DFT results

When Cu_i in B7Mg [Imma, No. 74] is calculated with DFT (r2SCAN) (remark: may include the filling of a band), the Cu–host binding energy for a single guest atom is -2.87 eV.

When MnSiZr [Pnma, No. 62] is calculated with DFT (r2SCAN), the bulk modulus B is 128 GPa.

We ran DFT (r2SCAN) on AsBa2 [P-3m1, No. 164] and found that its formation enthalpy is -1.09 eV per atom.

We ran r2SCAN+rVV10 on the (11-20) facet of AsInO3 [R3m, No. 160] (remark: a learned potential puts a cut that couldn't be used 0.08 J/m² lower) and found that its electron affinity χ from a semilocal functional is 4.34 eV and its ionization potential (semilocal DFT) is 7.86 eV.

When the (102) facet of C2ErW [Pnma, No. 62] is calculated with DFT (r2SCAN), the E_vac − EF is 3.41 eV.

We ran G0W0 from HSE06 on SnGeTe2 [Pm] (start: HSE06) and found that its minimum direct G0W0 band gap (HSE06 starting point) is 0.33 eV and its minimum direct gap minus fundamental gap (G0W0 on HSE06) is 0.00 eV.

We ran r2SCAN+rVV10 on TaNb5C4 [C2/m] and found that its D_calc is 8.88 g/cm³, its signed distance to the hull of all other phases (positive above) is 54 meV atom⁻¹, its E_coh is 7.94 eV per atom and its N(EF) is 0.28 per eV per atom.

When the (110) surface of AlSb [F-43m] is calculated with DFT (r2SCAN) (remark: on (110), with the saddle 0.35 eV below the gas), the DFT-r2SCAN reaction barrier for H2O dissociation starting from the free molecule and clean surface is 0.00 eV.

We ran hybrid DFT (HSE06) on BrPSr2 [R-3m, No. 166] and found that its calculated Eg^dir is 2.37 eV and its calculated band gap in the presence of spin-orbit coupling is 2.21 eV.

We ran DFT (r2SCAN) on CrO6ScTe [P321, No. 150] and found that its formation enthalpy is -2.31 eV per atom.

When B4Co3Fe [Pm, No. 6] is calculated with DFT (r2SCAN) (remark: the magnetic order is undecided), the largest site-resolved magnetic moment is 1.68 Bohr magnetons, the magnetization is 0.20 T, the modulus of the electron spin polarization P(EF) is 52 % and the energy advantage of parallel spin alignment over the best alternative arrangement is 0.0 meV per magnetic atom.

We ran DFT (r2SCAN) on the (110) facet of Cu3LaO4 [Pm-3n, No. 223] and found that its surface energy γ is 0.88 J m⁻².

When Y2Zr2N3 [C2/m] is calculated with DFT (r2SCAN), the elongation ratio of the Wulff shape is 1.18, the flatness of the equilibrium crystal shape is 1, the fraction of the Wulff shape covered by the predominant {hkl} family is 67.2 %, the average surface energy of the equilibrium crystal shape is 1.40 J m⁻², the E_f of a 5 nm nanoparticle is -1.477 eV per atom and the sphericity of the Wulff shape is 0.83.

When Cr2MgSe4 [Fd-3m, No. 227] is calculated with DFT (r2SCAN), the formation enthalpy is -1.04 eV per atom.

We ran DFT (r2SCAN) on Al15O48TiW8 [P312, No. 149] and found that its net magnetic moment μ is 0.01 μ_B/atom.

When Ruddlesden-Popper Cr2O7Sr3 [I4/mmm, No. 139] is calculated with DFT (r2SCAN), the largest site-resolved magnetic moment is 1.59 Bohr magnetons, the magnetization is 0.00 T and the modulus of the electron spin polarization P(EF) is 0.00 %.

We ran DFT (r2SCAN) on the (22-1) surface of Ti6In2O [C2/m] and found that its surface energy γ is 1.64 J m⁻².

We ran DFT (r2SCAN) on the (010) facet of olivine-type CaGaO4Y and found that its surface energy γ is 1.34 J m⁻².

When half-Heusler FeSbTi is calculated with DFT (r2SCAN), the largest site-resolved magnetic moment is 2.05 Bohr magnetons, the magnetization is 0.21 T and the modulus of the electron spin polarization P(EF) is 86 %.

We ran DFT (r2SCAN) on C15 Cr2Ti and found that its net magnetic moment μ is 0.00 μ_B/atom.

When Y2Si3 [P-1] is calculated with DFT-PBEsol, the shear elastic modulus is 57 GPa and the elastic modulus is 140 GPa.

We ran hybrid DFT (HSE06) on Ag2Te3Zr [C2/m, No. 12] and found that its calculated Eg^dir is 1.08 eV and its calculated band gap in the presence of spin-orbit coupling is 0.77 eV.

When the (110) facet of Ru2TaZr [P4/mmm, No. 123] is calculated with DFT (r2SCAN), the E_vac − EF is 4.27 eV.

When HfFeGe [P-62m] is calculated with DFT (r2SCAN), the average energy of a set of vacancies is 1.89 eV.